Calculated properties

Formula; System; Theory; Remark; Binding constant expressed as log10 K at 25 °C
ligand substitution in water (C₆H₄O₂²⁻ + [Bi(H₂O)₈]³⁺ ⇌ [Bi(C₆H₄O₂)(H₂O)₃]⁺ + 5 H₂O); ligand, in any protonation state: catecholate; r2SCAN-D4/SMD//B3LYP-D4 with no outer waters; "the same calculation in ωB97M-V/SMD missed its lab check; the method's mean absolute error on like measurements is 8.8 log units"; 40.8
displacement of 2 H₂O from [Co(H₂O)₆]²⁺(aq) by C₆H₄O₂²⁻(aq) to form [Co(C₆H₄O₂)(H₂O)₄](aq); ligand, in any protonation state: catecholate; LC-ωPBE-D3(BJ)/SMD//B3LYP-D4 with no outer waters; "the same calculation in ωB97M-V/SMD missed its lab check; the method's mean absolute error on like measurements is 8.8 log units"; 24.8